Calculated properties

HISS predicts that an As dangling bond (backed by two Ga and one As) near the interface of Al2O3 on As-terminated GaAs(001) (1.2 Å into the GaAs from interface 1, the upper As-terminated (001) face of GaAs against Al2O3, total charge +1, reaction: As-H + H in a bond of the channel → bare As + H2) (remark: one path at one site in one model; the bonds that change differ from those named; an end point may not be fully relaxed; not checked against measurements) has an initial-state energy relative to an isolated neutral dangling bond, gas-phase H2 and a hole at the valence-band maximum of GaAs of -0.86 eV and a product-state energy referenced to the neutral dangling bond alone, gaseous H2 and a hole at the valence band edge of GaAs of 0.84 eV.